Simulation summary

HSE gives Mg₂ZnCdTe₄ (space group Pm) a computed energy gap of 2.4 eV.
optB88-vdW predicts that mohite (Cu₂SnS₃) (ε = +1% along [001], all other strain components zero) has a computed energy gap of 0.0 eV.
DFT-LDA predicts that Ca3BPO3 (space group P63/mmc) has a computed energy gap of 2.5 eV.
HSE06+D3(BJ) gives Cu₂SbAsS₈ (space group C2) (cell parameters taken from Cu₂SbPS₈) a computed energy gap of 1.6 eV.
GW (G₀W₀@HSE06) predicts that Tl₂MgGeS₄ (space group I4̄2m) has a computed energy gap of 1.9 eV.
DSH gives CdMg₂SO₂ (space group Cm) a computed energy gap of 2.5 eV.
SOGGA predicts that Ca₄Sn₆AlZn (space group P1) has a computed energy gap of 0.0 eV.
HSE06+D3(BJ) gives HfTe₂ (space group P6₃mc) a computed energy gap of 0.0 eV.
HSE predicts that V₃MoSi₂ (space group Fmm2) (cell parameters taken from Ta₃MoSi₂) has a computed energy gap of 0.0 eV.
PBEsol0 gives Cd₄Hg₂S₄TeSe (space group P1) (biaxially strained by +1.5% in the (001) plane) a computed energy gap of 1.7 eV.
GW (G₀W₀@HSE06) predicts that ScInGaN₃ (space group P3m1) (pressurized to 6 GPa) has a computed energy gap of 3.0 eV.
r²SCAN+rVV10+SOC predicts that Cu₂ZrTe₃ (space group C2/m) (pressurized to 4 GPa) has a computed energy gap of 0.0 eV.
HISS predicts that RuPtGaAl (space group F-43m) has a computed energy gap of 0.0 eV.
HSE gives VCo (space group Pm3̄m) (cell parameters taken from VRu) a computed energy gap of 0.0 eV.
r²SCAN+SOC predicts that HfPtSSe₃ (space group P3m1) (pressurized to 6 GPa) has a computed energy gap of 0.0 eV.
HSE12s predicts that ordered Ge₁.₅Si₁.₅C (space group Pmm2) (pressurized to 6 GPa) (remark: doubtful) has a computed energy gap of 0.3 eV.
HSE predicts that LiRuAs₂O₆ (space group R3) (remark: not the ground state; doubtful) has a computed energy gap of 2.0 eV.
HSE predicts that W2Co (space group I4/mcm) has a computed energy gap of 0.0 eV.
HSE predicts that ordered Mg₀.₇₅Zn₀.₂₅O (space group P4/nmm) (biaxially strained by -2.25% in the (001) plane) has a computed energy gap of 4.5 eV.
HSE predicts that ScRhGe (space group P6̄2m) has a computed energy gap of 0.0 eV.
HSE gives Ge₂As₂Te₅ (space group P3̄m1) (biaxially strained by -1.6% in the (101̄0) plane) a computed energy gap of 0.3 eV.
rMS-RPBEl gives B₃Al₂P₂Sb₃ (space group R3m) a computed energy gap of 0.8 eV.
PBEsol+SOC gives Mg₃TiIr₄ (space group P4/mmm) a computed energy gap of 0.0 eV.
revTPSS gives ZrMoS₂SeTe (space group P1) a computed energy gap of 0.0 eV.
HISS predicts that AgInTe₂ (space group I4̄2d) (pressurized to 0.5 GPa) has a computed energy gap of 1.4 eV. As measured, AgInTe2 (I-42d) at ambient pressure has a band gap of 0.99 eV (300 K, indirect, absorption).
PBEsol0+SOC gives CdZnO2 (space group P-4m2) a computed energy gap of 2.0 eV.
HSE predicts that Ir3SnPb2 (space group R32) has a computed energy gap of 0.0 eV.
HSE predicts that Mg₂Ge₃O₈ (space group C2/m) has a computed energy gap of 5.3 eV.
HSE gives ordered Sn₀.₁₂₅Si₀.₈₇₅ (space group P4̄m2) a computed energy gap of 0.9 eV.
r²SCAN predicts that Ga₃AlP₂As₂ (space group R3m) (biaxially strained by +1% in the (112̄0) plane) has a computed energy gap of 1.5 eV.
MS1 predicts that Co₂B (space group I4/mcm) has a computed energy gap of 0.0 eV. Experiment gives Co2B (I4/mcm) a band gap of 0 eV (a metal, no gap).
HSE12 gives Sc₂SSe₂ (space group Immm) (pressurized to 3 GPa) a computed energy gap of 1.3 eV.